Simulation summary

## Mo(110): SiH2OC(CH3)(CHC(CH3)(O))* -> SiHOC(CH3)(CHC(CH3)(O))* + H*
r2SCAN+rVV10//rev-vdW-DF2 results
remark: not checked against measurements
reaction energy at infinite separation of the adsorbed species: -0.25 eV